formula  space group  case  method  remark  result
In₂GaPSb₂(100) surface  I4̄m2  8.7 Å film  HISS  -  electron affinity 3.78 eV
Y₂Co₂Ga  P4/mbm  Co_Ga[0], 30-atom cell  r2SCAN meta-GGA  -  density of states within about 0.4 eV of the Fermi level 0.784 states/eV per atom; spin polarisation near the Fermi level -33.53 %; net spin moment of the cell 13.8 μB; largest spin moment on one atom 2.029 μB
Bi₂STeI₂  Pm  2D slab, 2 layers  rVV10  doubtful  electron affinity 5.26 eV
Ir₂NiO₆  P4₂/mnm  -  GGA-PBEsol  -  elastic constant C13 182.1 GPa; elastic constant C33 509.3 GPa; elastic constant C44 102.1 GPa; largest spin moment on one atom 0.995 μB; Poisson's ratio (Hill average) 0.340
HfTiO4  I41md  -  SevenNet-l3i5 (machine-learned potential)  -  volume 11.7 Å³ per atom
palladium monotelluride (PdTe)  R3m  V_Te[0], 30-atom cell, Te-rich  HSE06 hybrid DFT  doubtful: it includes the strain energy of another functional's geometry  defect formation energy 1.66 eV
BaGa₂Ge₂(101̄1) surface  P3̄m1  10.0 Å film  r2SCAN meta-GGA  doubtful  work function 3.30 eV
Hf₃Pt₂Se₁₀  C2/m  2D slab, 2 layers  r2SCAN+D3(BJ)  -  hole mass (harmonic mean over directions) 0.426 m_e